DFT results

monoclinic PdPt2Sn4 (C2/m, No. 12) was studied in DFT (r2SCAN), where its formation energy equals -0.47 eV/atom.